According to r2SCAN+rVV10, a neutral Mo vacancy in CaMoO4 (space group I41/amd) (48-atom cell, from the pure elements) has a formation energy of 16.45 eV. According to DFT (r2SCAN), the point defect Zr$_\text{Ba}$ (site 1 of 2) in Ba$_2$PtCu (space group R3m) (1 of 14 replaced) has a lattice constant a of 4.474 Å, a lattice constant c of 24.98 Å, a mean distance from the doped site to its 6 nearest neighbours of 2.788 Å and a change in volume per atom of -2.299 %. At the DFT (r2SCAN) level, a (11-20) film of CuFeSb (about 8 Å thick, with Ag for the outermost Cu) shows a calculated band gap of 0.00 eV. At the hybrid DFT (HSE06) level, the (001) facet of Fe$_2$Pd$_8$Sb (space group C2/m) (film 11.8 angstroms in thickness) shows a density of states within about 0.2 eV of the Fermi level of 0.281 states/eV per atom, a spin polarisation near the Fermi level of -6.35 % and a largest spin moment on one atom of 3.648 μB. According to HISS, K2Ni4TeSe3 (space group Amm2) (remark: doubtful: it relaxed to a cell whose proportions differ from the given one's by over 8%) has a calculated band gap of 0.45 eV. According to r2SCAN+D3(BJ)-ATM, the point defect Va$_\text{Si}^{0}$ (4-fold site) in SrCuSi$_3$ (space group I4mm) (supercell of 25 atoms) has a density of states within about 0.4 eV of the Fermi level of 0.260 states/eV per atom. According to hybrid DFT (HSE06), the (10-10) surface of CuAuO2 (space group P63/mmc) (12.9 Å film) has a magnetic moment of 0.31 μB/atom. At the vdW-DF-cx level, the point defect Va$_\text{H}^{0}$ in HgC$_4$N$_2$H$_4$Br$_2$ (space group C2/m) (26-atom supercell, referenced to the pure elements) (remark: doubtful: it includes the strain energy of another functional's geometry) shows a formation energy of 2.59 eV.